crystal & space group & system & theory & remark & result \\
\hline
rhombohedral VB3 & R-3m, #166 & lattice parameters set to WB3 values & PBEsol & - & theoretical energy gap 0.0 eV \\
rhombohedral Mn2CoMoO6 & R3, #146 & - & r2SCAN-L & doubtful & density of states within about 0.2 eV of the Fermi energy 0.255 states/eV per atom; spin polarisation near the Fermi level -99.11 %; maximum site-projected spin moment 2.296 Bohr magnetons \\
A15 trichromium silicide & - & (110) in-plane biaxial strain of -2.4% & r²SCAN & - & density of states within about 0.2 eV of the Fermi energy 0.626 states/eV per atom; E_strained − E_unstrained 23.19 meV atom⁻¹; mean in-plane stress σ∥ (positive = tensile) -14.32 GPa \\
tetragonal CaZn2Al2 & I4/mmm, #139 & - & HSE06 & doubtful: it includes the strain energy of another functional's geometry & formation energy -0.3 eV/atom \\
orthorhombic Mg3Zn2Se2Te3 & Imm2, #44 & - & SevenNet-0 (machine-learned potential) & - & wavenumber of the lowest-lying optical phonon at the Brillouin zone centre (negative if imaginary) 36.89 cm-1 \\
monoclinic LaYLuF3Br6 & Cm, #8 & - & r2SCAN+D3(BJ)-ATM & - & theoretical energy gap 4.2 eV \\
trigonal BeZnSeTe & P3m1, #156 & - & PBEsol & - & elastic tensor component C13 30.81 GPa; elastic tensor component C33 137.2 GPa; elastic tensor component C44 27.47 GPa; ν (Hill average) 0.271; speed of sound (longitudinal, polycrystalline) 4.528 km/s; S-wave velocity of the polycrystalline material 2.538 km/s \\
GaAl3N4 & R3m & -1% biaxial strain in the (0001) plane & r²SCAN & - & atomic volume 10 Å³/atom \\
Cs2Rb3KAt6 & Cm & - & HSE06 & - & theoretical energy gap 3.9 eV \\
monoclinic PtAu5 & C2/m, #12 & - & r²SCAN & without LO-TO splitting & top zone-centre optical mode 156 cm-1 \\
hexagonal lithium niobite & P6_3/mmc, #194 & (10-10) in-plane biaxial strain of +2% & r²SCAN & without LO-TO splitting & top zone-centre optical mode 699 cm-1 \\
hexagonal HfZrSbN & P-6m2, #187 & - & r²SCAN & - & density of states within about 0.2 eV of the Fermi energy 0.385 states/eV per atom \\
tetragonal Al3PAs2 & I-4m2, #119 & (001) in-plane biaxial strain of -1% & HSE06 & - & theoretical minimum direct band gap 2.586 eV \\
monoclinic Fr6H2BrCl3 & Cm, #8 & (100) in-plane biaxial strain of -1.5% & HISS & - & theoretical minimum direct band gap 4.024 eV; E_strained − E_unstrained 0.958 meV atom⁻¹; mean in-plane stress σ∥ (positive = tensile) -0.245 GPa \\
orthorhombic LuIn2S4 & Imma, #74 & - & PBEsol & - & bulk elastic modulus 61 GPa \\
Sb4TeSe5 & Cm & - & LDA & - & bulk elastic modulus 44 GPa \\
orthorhombic YTiNO2 & I2_12_12_1, #24 & - & r²SCAN & - & hole conductivity effective mass (directional harmonic mean) 0.910 m_0 \\
rhombohedral ordered Hg0.4Cd0.6S & R3m, #160 & - & PBEsol & - & theoretical minimum direct band gap 0.250 eV \\
rhombohedral Ti2NiAl3 & R-3m, #166 & - & HSE06 & - & wavenumber of the lowest-lying optical phonon at the Brillouin zone centre (negative if imaginary) 117.4 cm-1 \\
monoclinic ZnTeO4 & P2/c, #13 & +3.6% (010) biaxial strain, out-of-plane dimension fixed & HSE06 & without LO-TO splitting & top zone-centre optical mode 748 cm-1 \\
Hf2ZnGa & Fm-3m & - & PET-MAD-S 1.6 (machine-learned potential) & - & wavenumber of the lowest-lying optical phonon at the Brillouin zone centre (negative if imaginary) 134.1 cm-1 \\
tetragonal MgScV2N & P4/mmm, #123 & - & PBEsol+DMFT & - & largest screened d-shell local moment in the paramagnetic phase 0.570 Bohr magnetons; largest unscreened (instantaneous) d-shell local moment 2.022 Bohr magnetons; quasiparticle mass enhancement 1.552 \\
Sc4SbTe4 & C2/m & -2% uniaxial strain along [001] & PET-MAD-S 1.6 (machine-learned potential) & - & E_strained − E_unstrained 2.461 meV atom⁻¹; σ_uniaxial (tensile > 0) -1.392 GPa \\
Pb4HgTeSe4 & I4/m & - & HSE06 & - & density of states within about 0.2 eV of the Fermi energy 0.073 states/eV per atom \\
trigonal Rh3P3I5Br & P31m, #157 & - & LDA & without LO-TO splitting & top zone-centre optical mode 459 cm-1 \\
Al4P3N & Pm-3m & - & RPA@r2SCAN & - & formation energy -0.3 eV/atom \\
AlB2-type MgB2 & P6/mmm & +1.5% shear strain between [1-100] and [11-20] & r²SCAN & without LO-TO splitting & top zone-centre optical mode 709 cm-1 \\
monoclinic AuAlSe2O8 & C2/m, #12 & - & PBEsol & - & electron effective mass m* 0.73 m_0 \\
tetragonal NiPtAl2 & P4/mmm, #123 & -0.8% axial strain in the [001] direction & HSE06 & - & density of states within about 0.2 eV of the Fermi energy 0.318 states/eV per atom; mean Fermi velocity ⟨vF⟩ 8.654 10⁵ m/s; E_strained − E_unstrained 0.431 meV atom⁻¹; σ_uniaxial (tensile > 0) -0.310 GPa \\
Cs2KRbPt2C4 & Cm & - & PBEsol & - & bulk elastic modulus 39 GPa \\
monoclinic Ca2AgInS4 & Cm, #8 & - & r²SCAN & - & formation energy -1.4 eV/atom \\
triclinic Cu2CdGeSe2S2 & P1, #1 & - & PBEsol+D3 & - & excess enthalpy over a mechanical mixture of I-4 Cu2CdGeSe4 and I-4 Cu2CdGeS4 1.687 meV atom⁻¹ \\